Nb5GaGe3 (space group P63/mcm), (10-12) surface | r2SCAN | surface energy γ 1.85 J m⁻²
(110) Nb3Se2S4 surface (space group P42/n) | r2SCAN | surface energy γ 0.44 J m⁻²
(021) AgBi2CuCl8 surface (space group P2/c) | r2SCAN | surface energy γ 0.14 J m⁻²
(10-10) ScAl3Te6 surface (space group P-31c) | r2SCAN+rVV10 | surface energy γ 0.41 J m⁻²
scandium pyrogermanate (Sc2Ge2O7) (space group Fd-3m), (100)-oriented surface | r2SCAN | surface energy γ 2.25 J m⁻²
(0001) Ru2B surface (space group P63/mmc) | r2SCAN | surface energy γ 2.63 J m⁻²
(001) La10Bi8O27 surface (space group P1) | r2SCAN | surface energy γ 0.31 J m⁻²
(001) CsCa2Cl5 surface (space group P-1) | r2SCAN+rVV10 | surface energy γ 0.16 J m⁻²
LiBeGaAs2 (space group P-4m2), (100) surface | r2SCAN | surface energy γ 0.60 J m⁻²
(0001) MnCo2Ni2Al5 surface (space group R-3m) | r2SCAN | surface energy γ 1.85 J m⁻²
(010) HfTi5N5 surface (space group C2/m) | r2SCAN | surface energy γ 1.63 J m⁻²
(10-10) Pb3CuSiSe4Br3 surface (space group P63) | r2SCAN | surface energy γ 0.17 J m⁻²
LiZn6Mo16TcO56 (space group P1), (11-1) surface | r2SCAN (remark: may be polar) | surface energy γ 0.28 J m⁻²
(001) BaW24Al6B24 surface (space group P-42m), terminated at a different atomic plane | r2SCAN | surface energy γ 0.91 J m⁻²
(314) LiTa3Os4 surface (space group I4/mmm) | r2SCAN | surface energy γ 3.32 J m⁻²
(001) orthorhombic nickel germanide surface (space group Pnma), spin-restricted | r2SCAN | surface energy γ 1.46 J m⁻²
(10-15) ZnMoN2 surface (space group P63mc) | r2SCAN (remark: may be polar) | surface energy γ 2.28 J m⁻²
(3-1-21) Pd4Al3Ge surface (space group R3) | r2SCAN | surface energy γ 1.37 J m⁻²
Ni4(NO2)(NO3)7 (space group P1), (010) surface | r2SCAN+U+rVV10 | surface energy γ 0.35 J m⁻²
GeSiO4 (space group C2221), (011) surface | PBEsol | surface energy γ 1.35 J m⁻²
(0001) GeW18S35 surface (space group P3m1) | r2SCAN+rVV10 | surface energy γ 0.20 J m⁻²
(100) IrPd6Au2Zn9 surface (space group Cmmm) | r2SCAN | surface energy γ 1.38 J m⁻²
(010) Sr3NiCu2 surface (space group Cmcm), spin-restricted | r2SCAN | surface energy γ 0.33 J m⁻²
(221) Mo3Zn surface (space group Pm-3n) | r2SCAN | surface energy γ 2.88 J m⁻²
(141) Cr3B4 surface (space group Immm) | r2SCAN | surface energy γ 2.77 J m⁻²
Cu2Be3B (space group R-3m), (11-23) surface | PBEsol | surface energy γ 1.98 J m⁻²
(100) Co3IrSi2P2 surface (space group P21), spin-restricted | r2SCAN | surface energy γ 2.06 J m⁻²
(310) Ba6Al2Te3O18 surface (space group Immm) | r2SCAN | surface energy γ 0.89 J m⁻²
(116) La4O4TeSe surface (space group P4/mmm) | r2SCAN | surface energy γ 0.85 J m⁻²
(101) In7Ga8Al16IrO48 surface (space group P1) | r2SCAN | surface energy γ 0.86 J m⁻²
(101) TiSi2O6 surface (space group C2/c) | r2SCAN | surface energy γ 1.36 J m⁻²
(01-12) BaCaMg4N4 surface (space group P-3m1) | r2SCAN | surface energy γ 0.76 J m⁻²